Crystal & System & Method & Remark & Result \\
\hline
monoclinic P21/c ZrO₂ with 6.25% Al substitution on the cation sublattice and, on the O sublattice, 1.56% charge-compensating plus 3.12% uncompensated vacancies & fully relaxed, single Zr₃₀Al₂O₆₁ SQS & HSE06 & not checked against measurements & mean static permittivity (at fixed strain) 18.6; mean optical permittivity 4.80; lowest principal static permittivity (at fixed strain) 15.7; middle principal static permittivity (at fixed strain) 19.1; highest principal static permittivity (at fixed strain) 21.0 \\
polar orthorhombic Hf₀.₅Zr₀.₅O₂ (space group 29) with cation-site Al at 6.25% and compensating O vacancies on 1.56% of the O sublattice & (001) film, -1% epitaxial strain, one Hf₁₅Zr₁₅Al₂O₆₃ SQS supercell & r2SCAN & not checked against measurements & mean static permittivity (at fixed strain) 25.2; static permittivity normal to the film (at fixed strain) 30.5; mean optical permittivity 4.77; static permittivity along the long axis a (at fixed strain) 20.3; static permittivity along b (at fixed strain) 25.0; static permittivity along the polar axis c (at fixed strain) 30.5 \\
polar orthorhombic ZrO₂ (space group 29) with cation-site Y at 12.5% and compensating O vacancies on 3.12% of the O sublattice & (001) film, +2% epitaxial strain, one Zr₂₈Y₄O₆₂ SQS supercell & LDA & not checked against measurements; a more distorted form of the stress-free polar phase is lower & mean static permittivity (at fixed strain) 26.3; static permittivity normal to the film (at fixed strain) 29.2; mean optical permittivity 5.27; static permittivity along the long axis a (at fixed strain) 22.0; static permittivity along b (at fixed strain) 27.6; static permittivity along the polar axis c (at fixed strain) 29.2 \\
tetragonal (P42/nmc) HfO2 & clamped to the polar phase's (111) plane at +1% biaxial strain, in its own lowest orientation & PBEsol & the same calculation in r2SCAN+rVV10 missed its lab check; functionals disagree widely & mean static permittivity (at fixed strain) 120.6; static permittivity normal to the film (at fixed strain, with its fourfold axis at about 55° to the film's normal) 55.5; lowest principal static permittivity (at fixed strain) 17.6; middle principal static permittivity (at fixed strain) 80.0; highest principal static permittivity (at fixed strain) 264.3 \\
TiO₂ (rutile phase, 16-f.u. supercell, 1 Ti replaced with Hf) & stress-free, space group Fmm2, the ideal rutile cell's axes a ≤ b, single domain at 0 K and fixed strain & PBEsol & the same calculation in r2SCAN+rVV10 missed its lab check; a very soft mode makes the permittivity uncertain along one axis; functionals disagree over twofold along one direction; functionals disagree on whether it's polar; the cell is polar, so this may be a frozen ferroelectric's response; undoped rutile TiO2 comes out much too soft & mean static permittivity 680; static permittivity along a 750; static permittivity along b 750; static permittivity along c 530 \\
P21/c monoclinic phase of Hf₀.₅Zr₀.₅O₂ with Ti dopants occupying 6.25% of cation sites & on a (001) polar-phase template at -2% epitaxial strain, in its own energetically favored orientation, one Hf₁₅Zr₁₅Ti₂O₆₄ quasirandom configuration & r²SCAN+rVV10 & not checked against measurements & mean static permittivity (at fixed strain) 18.8; static permittivity normal to the film (at fixed strain, with its long axis along the film's normal and its twofold axis in the film's plane) 15.8; mean optical permittivity 4.89; lowest principal static permittivity (at fixed strain) 15.3; middle principal static permittivity (at fixed strain) 20.0; highest principal static permittivity (at fixed strain) 21.0 \\
La-doped tetragonal (P42/nmc) HfO₂ with La on 6.25% of cation sites and compensating vacancies on 1.56% of O sites & on a (001) polar-phase template at -1% epitaxial strain, in its own energetically favored orientation, one Hf₃₀La₂O₆₃ quasirandom configuration & r²SCAN+rVV10 & this method missed its lab check; the tetragonal cell is distorted, and is tetragonal only on average & mean static permittivity (at fixed strain) 27.0; static permittivity normal to the film (at fixed strain, with its fourfold axis in the film's plane) 33.7; lowest principal static permittivity (at fixed strain) 22.1; middle principal static permittivity (at fixed strain) 25.0; highest principal static permittivity (at fixed strain) 33.9 \\
MgO:Be (rock salt, 5 Be_Mg in 16 f.u.) & most stable configuration found, fully relaxed, P1 symmetry, pseudocubic a ≤ b ≤ c, clamped single-domain values at 0 K & LDA & the same calculation in r2SCAN+rVV10 missed its lab check; the rock-salt cell is probably only metastable; r2SCAN+rVV10 misses the rise in permittivity seen in real (Be,Mg)O films & mean static permittivity 9.75; static permittivity along a 9.53; static permittivity along b 9.70; static permittivity along c 10.0 \\
polar orthorhombic HfO₂ (space group 29) with cation-site Mg at 6.25% and compensating O vacancies on 3.12% of the O sublattice & (001) film, 0% epitaxial strain, one Hf₃₀Mg₂O₆₂ SQS supercell & r²SCAN+rVV10 & not checked against measurements & mean static permittivity (at fixed strain) 20.7; static permittivity normal to the film (at fixed strain) 22.3; mean optical permittivity 4.59; static permittivity along the long axis a (at fixed strain) 18.3; static permittivity along b (at fixed strain) 21.5; static permittivity along the polar axis c (at fixed strain) 22.3 \\
polar orthorhombic (Pca21) ZrO2 with Ba on 6.25% of the cation sites and compensating vacancies on 3.12% of the O sites & (001) film at 0% biaxial strain, one quasi-random Zr30Ba2O62 cell & r2SCAN & not checked against measurements & mean static permittivity (at fixed strain) 27.1; static permittivity normal to the film (at fixed strain) 30.5; mean optical permittivity 4.95; static permittivity along the long axis a (at fixed strain) 23.8; static permittivity along b (at fixed strain) 27.0; static permittivity along the polar axis c (at fixed strain) 30.5 \\
perovskite-type LaScO₃ & single-domain Pnma film, (110) epitaxy, isotropic in-plane strain -2%, pseudocubic b ≥ a, lattice vectors held fixed, 0 K & LDA & not checked against measurements & mean static permittivity 27.3; static permittivity normal to the film 27.1; static permittivity along a 27.9; static permittivity along b 27.9; static permittivity along c 26.2 \\
P21/c monoclinic phase of ZrO₂ with Si dopants occupying 6.25% of cation sites & on a (001) polar-phase template at -2% epitaxial strain, in its own energetically favored orientation, one Zr₃₀Si₂O₆₄ quasirandom configuration & PBEsol & not checked against measurements; the monoclinic phase is strongly distorted & mean static permittivity (at fixed strain) 19.6; static permittivity normal to the film (at fixed strain, with its long axis along the film's normal and its twofold axis in the film's plane) 18.2; mean optical permittivity 5.19; lowest principal static permittivity (at fixed strain) 17.8; middle principal static permittivity (at fixed strain) 18.7; highest principal static permittivity (at fixed strain) 22.5 \\